With ωB97M-V//ωB97X-D3(BJ), we obtain for the gas-phase reaction Mo(N(CH3)2)4 + Si(NH2)4 → Mo(N(CH3)2)3(NH2) + Si(NH2)3(N(CH3)2) (second reactant: a molecular model of an amino group; surface modeled: silicon nitride) (remark: not checked against measurements; DFT didn't confirm the whole path) a 298 K enthalpy of the transition structure for elementary step 1 of 2 on the singlet PES relative to infinitely separated reactants of 14.2 kJ/mol.
With ωB97M-V//ωB97X-D3(BJ), we obtain for the ligand redistribution NbBr5(g) + BCl3(g) → NbBr4Cl(g) + BBrCl2(g) (remark: not checked against measurements) a 298 K enthalpy of the transition structure for elementary step 2 of 2 on the singlet PES relative to infinitely separated reactants of 12.3 kJ/mol.